Computed values

monoclinic InGaZnO4 (P2/m, no. 10), sulfur dopant on an oxygen site, with its cations ordered, on the O site with 3 In + 1 Zn neighbours at a mean 2.12 Å, net spin 0 μB at charge +4 and 1 μB at charge +3
functional: HISS
remark: it has rearranged away from the named sites; one charge is never the lowest (negative U); an unsure charge correction; such barriers missed their lab check, and real ones can be far lower
classical hole-capture energy barrier from the crossing of the configuration-coordinate curves, initial charge +3: 0.03 eV